compound & space group & theory & remark & result & experimental value \\
\hline
tetragonal CaInAs & P4/nmm & r²SCAN+rVV10 & - & elastic constant (C11) 76.2 GPa; elastic constant (C12) 44.5 GPa; elastic constant (C13) 15.4 GPa; elastic constant (C33) 79.9 GPa; elastic constant (C44) 19.7 GPa; elastic constant (C66) 41.4 GPa & - \\
tetragonal ScPt$_2$ & I4$_1$/amd & DFT-r2SCAN & - & interband ε2 (3 eV) 20; interband ε2 (5 eV) 12 & - \\
CsPb2MoF8 & P-1 & r²SCAN+U shifted to the HSE06 gap & - & onset of direct absorption at 1 per μm 3.76 eV; calculated onset above band gap 0.45 eV; onset of direct absorption at 10 per μm 5.46 eV; direct absorption at 589 nm 0.00 per μm; efficiency of an ideal solar cell 0.5 μm thick by direct absorption 0.5 % & - \\
Sr3ScV2O9 & P-3m1 & r²SCAN+U & - & colour CIELAB (L*) 52; colour CIELAB (a*) -2; colour CIELAB (b*) -10; colour CIELAB (C*) 10 & - \\
monoclinic Na$_3$Ba$_2$NpO$_6$ & C2/m & DFT-r2SCAN & - & hole mass (at 2° from c) 8.5 m_e; hole mass (at 2° from the normal to the bc plane) 24 m_e; hole mass (along b) 33 m_e & - \\
tetragonal La$_4$AgIn & P4/mmm & DFT-r2SCAN & - & mean Bader charge (La) 0.71 e; mean Bader charge (Ag) -1.45 e; mean Bader charge (In) -1.39 e & - \\
monoclinic AgCd$_5$Cl$_{12}$ & C2/m & r²SCAN+rVV10 & - & electron density of states mass 16 m_e; effective density of conduction states at 300 K 1.7e+21 per cm³; distance to the next conduction band of its spin 2.96 eV; hole mass 37 m_e; hole mass within layers 34 m_e; hole density of states mass 14 m_e & - \\
TiSnSe2 & P63/mmc & DFT-HSE06 & - & sizes of the largest moments within atomic spheres (Ti) 0.56 μB & - \\
rhombohedral RbYbO$_2$ & R$\bar{3}$m & DFT-r2SCAN & - & electrons per atom (filled shells, O 2p) 5.0; band centre from the valence band top (filled shells, O 2p) -2.28 eV & - \\
tetragonal Ba$_2$Ag$_3$ZnBi$_4$ & P$\bar{4}$m2 & r²SCAN+rVV10 & - & calculated band gap 0.00 eV & - \\
triclinic C$_{16}$H$_{18}$S$_2$ & P$\bar{1}$ & r²SCAN+rVV10 shifted to the HSE06 gap & - & onset of direct absorption at 1 per μm 4.42 eV; calculated onset above band gap 0.25 eV; onset of direct absorption at 10 per μm 4.61 eV; direct absorption at 589 nm 0.00 per μm; efficiency of an ideal solar cell 0.5 μm thick by direct absorption 0.0 % & - \\
orthorhombic V$_3$Co$_4$B$_7$ & Cmcm & DFT-r2SCAN & - & electrons per atom (filled shells, V 3d) 3.9; band centre from the Fermi level (filled shells, V 3d) -2.67 eV; electrons per atom (filled shells, Co 3d) 7.8; band centre from the Fermi level (filled shells, Co 3d) -2.76 eV; electrons per atom (filled shells, B 2p) 2.7; band centre from the Fermi level (filled shells, B 2p) -5.33 eV & - \\
Chevrel phase HoMo$_6$Se$_8$ & - & DFT-r2SCAN & metallic, and in good metals electrons carry most of the heat & bulk over shear modulus 2.07; longitudinal sound speed 4.24 km/s; transverse sound speed 2.30 km/s; mean sound speed 2.57 km/s; Debye temperature 279 K; minimum lattice thermal conductivity 0.66 W/(m K) & - \\
triclinic C$_7$H$_{14}$ClN$_{10}$NdO$_6$ & P$\bar{1}$ & DFT-HSE06 & 4f levels left out & calculated band gap 5.33 eV & - \\
orthorhombic Y$_4$Ni$_3$Rh & Pmm2 & DFT-r2SCAN & - & plasma frequency 3.64 eV; rms Fermi velocity 3.80 ×10⁵ m/s; resistivity times mean free path 15.3 ×10⁻¹⁶ Ω m²; lowest plasma frequency 2.38 eV; highest plasma frequency 4.19 eV; resistivity times mean free path along best axis 11.8 ×10⁻¹⁶ Ω m² & - \\
tetragonal Ta$_4$SiB & P4/mcc & DFT-r2SCAN & - & electrons per atom (filled shells, Ta 5d) 4.0; band centre from the Fermi level (filled shells, Ta 5d) -2.62 eV; electrons per atom (filled shells, Si 3p) 2.9; band centre from the Fermi level (filled shells, Si 3p) -4.41 eV; electrons per atom (filled shells, B 2p) 2.6; band centre from the Fermi level (filled shells, B 2p) -3.69 eV & - \\
tetragonal CaAlSn$_2$ & I4/mmm & DFT-r2SCAN & - & colour CIELAB (L*) 78; colour CIELAB (a*) -1; colour CIELAB (b*) -5; colour CIELAB (C*) 5 & - \\
tetragonal Mg$_4$Pd$_3$Zn & P4/mmm & DFT-r2SCAN & - & reflectance (450 nm) 72 %; reflectance (550 nm) 70 %; reflectance (633 nm) 74 %; reflectance (650 nm) 76 % & - \\
monoclinic Ho$_2$O$_3$ (holmia) & C2/m & DFT-r2SCAN & 4f levels left out & energy above hull 31 meV/atom; density 9.36 g/cm³ & Ho2O3 (Ia-3): density = 8.35 g/cm³ \\
trigonal CaYPd$_2$Ga$_2$ & P$\bar{3}$m1 & DFT-r2SCAN & - & mean Bader basin volume (Ca) 14.3 Å³; mean Bader basin volume (Y) 15.1 Å³; mean Bader basin volume (Pd) 26.6 Å³; mean Bader basin volume (Ga) 21.0 Å³ & - \\
SrAu6Si & R-3m & DFT-r2SCAN & - & mean Bader basin volume (Sr) 19.6 Å³; mean Bader basin volume (Au) 23.6 Å³; mean Bader basin volume (Si) 11.3 Å³ & - \\
orthorhombic Sr$_3$Au$_4$Ge$_4$ & Immm & DFT-r2SCAN & - & interband ε2 (0.5 eV) 40; interband ε2 (0.75 eV) 37; interband ε2 (1 eV) 28; interband ε2 (1.25 eV) 19; interband ε2 (1.5 eV) 11; interband ε2 (2 eV) 10 & - \\
tetragonal Hf$_8$Rh$_3$Ag & P4/mmm & DFT-r2SCAN & - & reflectance (450 nm) 51 %; reflectance (550 nm) 55 %; reflectance (633 nm) 50 %; reflectance (650 nm) 50 % & - \\
tetragonal NH$_4$AgCl$_3$ & P$\bar{4}$m2 & DFT-r2SCAN & - & states at the Fermi level per eV per atom of its element (Ag 4d) 0.42; states at the Fermi level per eV per atom of its element (N 2p) 0.00; states at the Fermi level per eV per atom of its element (H 1s) 0.00; states at the Fermi level per eV per atom of its element (Cl 3p) 0.25 & - \\
tetragonal Li$_3$Ba$_2$MgBi$_4$ & P$\bar{4}$m2 & r²SCAN+rVV10 & - & wavelength (dip in reflectance) 690 nm; reflectance (dip in reflectance) 20 % & - \\
TlNpCl6 & P-31c & r²SCAN+U & - & nearest neighbours (Np–Cl) 2.53 Å; nearest neighbours (Tl–Cl) 3.22 Å & - \\
triclinic YVSe$_2$S$_2$ & P$\bar{1}$ & r²SCAN+rVV10 & - & mean Bader basin volume (Y) 14.9 Å³; mean Bader basin volume (V) 10.0 Å³; mean Bader basin volume (Se) 34.1 Å³; mean Bader basin volume (S) 30.3 Å³ & - \\
rhombohedral Ga(OH)$_3$ & R$\bar{3}$ & r²SCAN with spin–orbit coupling & - & valence spin splitting 0.00 meV; valence spin splitting coefficient α 0.00 eV Å; conduction spin splitting 0.00 meV; conduction spin splitting coefficient α 0.00 eV Å & - \\
monoclinic C$_3$N$_3$Cl$_3$ (2,4,6-trichloro-1,3,5-triazine) & C2/c & r²SCAN+rVV10 & - & calculated least direct gap 4.26 eV & - \\
Cs2KLuI6 & Fm-3m & DFT-HSE06 & - & calculated least direct gap 4.55 eV; calculated band gap with spin-orbit coupling 4.30 eV; calculated least direct gap with spin-orbit coupling 4.30 eV & - \\
tetragonal CH$_5$B$_9$Br$_5$Cs & P4/nmm & r²SCAN+rVV10 & - & shear modulus 5.8 GPa; Young's modulus 15.0 GPa; Poisson ratio 0.30; density 2.95 g/cm³; hydrostatic bulk modulus 12.2 GPa; universal anisotropy index 1.2 & - \\
Cs2RbBiCl6 & P21/c & r²SCAN+rVV10 & - & electron mass (along b) 1.3 m_e; electron mass (at 9° from c) 1.6 m_e; electron mass (at 9° from the normal to the bc plane) 2.2 m_e & - \\